{"formula": "tetragonal AgGa3As2Se2", "sg": "P-4m2", "xc": "r2SCAN", "high-frequency relative permittivity": 9.89, "ε_ion": 2.58, "refraction index": 3.15, "birefringence": 0.102, "sub-bandgap reflectance": 0.268, "electronic dipole polarizability [Å³ per formula unit]": 34.1}
{"formula": "Tm2CdS4 thiospinel", "xc": "HSE06", "high-frequency relative permittivity": 5.27, "refraction index": 2.30, "birefringence": 0.000, "sub-bandgap reflectance": 0.155, "electronic dipole polarizability [Å³ per formula unit]": 24.1}
{"formula": "rhombohedral CaYAsSe", "sg": "R3m", "xc": "r²SCAN and r²SCAN+rVV10", "high-frequency relative permittivity": 8.28, "ε_ion": 9.02, "refraction index": 2.88, "birefringence": 0.209, "sub-bandgap reflectance": 0.235, "electronic dipole polarizability [Å³ per formula unit]": 17.2}
{"formula": "monoclinic BaAl2Ge2O8", "sg": "C2/c", "xc": "r2SCAN", "high-frequency relative permittivity": 2.69, "ε_ion": 4.86, "refraction index": 1.64, "birefringence": 0.016, "sub-bandgap reflectance": 0.059, "electronic dipole polarizability [Å³ per formula unit]": 17.0}